First-principles data

GGA-PBEsol gives zirconium vanadium boride (ZrV₂B₂) (No. 139) an elastic constant C33 of 505.2 GPa, an elastic constant C44 of 172.7 GPa, a Drude plasma energy (mean over directions) of 4.942 eV, a Drude plasma energy (in the basal plane) of 5.131 eV, a Drude plasma energy (along c) of 4.540 eV and a resistivity times mean free path, ρλ (mean over directions) of 9.987 10⁻¹⁶ Ω m². GGA-PBEsol predicts that vanadium tungsten molybdenum silicide (VW₂MoSi₈) (No. 123) has an elastic constant C33 of 517.1 GPa, an elastic constant C44 of 211.1 GPa, a Poisson's ratio (Hill average) of 0.173, a longitudinal speed of sound in a polycrystal of 7.681 km/s, a transverse speed of sound in a polycrystal of 4.832 km/s and an elastic Debye temperature of 671.2 K. LDA gives AlPSnS (P3m1) an elastic constant C33 of 26.56 GPa, an elastic constant C44 of 14.70 GPa and a Poisson's ratio (Hill average) of 0.241. GGA-PBEsol predicts that Ba3PdO4 (I4/mmm) has an elastic constant C33 of 113.8 GPa, an elastic constant C44 of 11.17 GPa and a Poisson's ratio (Hill average) of 0.337.